DFT results

formula, space group, case, measured, method, remark, result
HfN4VZr2, Cm, +1.5% [100] uniaxial strain, -, HSE, -, net magnetization 0.00 μ_B/atom
1T-Se2Ti, -, "uniaxial strain ∥ [1-100]: +1.5%, transverse dimensions constant", unstrained Se2Ti (P-3m1): refractive index 5.92, DFT-LDA, -, reflectance at 589 nm 29.67 %; refractive index at 589 nm 2.261; imaginary part of the refractive index at 589 nm 1.492; refractive index at 193 nm 0.986; imaginary part of the refractive index at 193 nm 1.336
C2Hf5N4Ti, C2/m, biaxially strained by +1.5% in the (001) plane, -, r²SCAN, -, first-shell C bond distance (max.) 2.268 Å; ε_⊥ (normal to the (001) plane) -0.704 %
Br6TiZn, Fm-3m, -, -, PET-MAD-S 1.6 (machine-learned potential), without LO-TO splitting, top zone-centre optical mode 229 1/cm